Calculated properties

According to PBE+D3(BJ), ordered MgGe0.5Si0.5O3 (R3) has a heat of formation of -2.5 eV atom⁻¹.
According to PBE, Fe3Ti2V (P-3m1) (remark: doubtful: it includes the strain energy of another functional's geometry) has a heat of formation of -0.3 eV atom⁻¹.
According to PBEsol, ordered Zr6CoAl0.5In0.5Sb (P-6) has a heat of formation of -0.5 eV atom⁻¹.
According to PET-MAD-S 1.6+D3(BJ) (machine-learned potential), Bi3SbTe6 (Cm) has a heat of formation of -0.3 eV atom⁻¹.
According to LDA, a 2D form of Br6PbZr (P312) (1-layer-thick film) (remark: doubtful: it includes the strain energy of another functional's geometry) has a heat of formation of -1.5 eV atom⁻¹.
According to PBE, FeSb4Ti (I422) has a heat of formation of -0.1 eV atom⁻¹.
At the PW91 level, ordered Mo0.5W0.5O3 (P4mm) shows a heat of formation of -2.1 eV atom⁻¹.
At the r2SCAN+SOC level, Ag5HgSn2 (Pm) (remark: doubtful: it includes the strain energy of another functional's geometry) shows a heat of formation of 0.1 eV atom⁻¹.
According to PBE, Tl4Ga4SeSTe6 (Amm2) has a heat of formation of -0.4 eV atom⁻¹.
At the r2SCAN+rVV10 level, a sheet of HfSn4S10 (C2/m) (1 layer) (remark: doubtful: it includes the strain energy of another functional's geometry) shows a heat of formation of -0.7 eV atom⁻¹.
According to PET-OMat-S (machine-learned potential), BeCd2Mg2Te5 (R3m) has a heat of formation of -0.6 eV atom⁻¹.
According to SCAN, Ge2S4Sc2Se (P3m1) (remark: doubtful: it includes the strain energy of another functional's geometry) has a heat of formation of -1.2 eV atom⁻¹.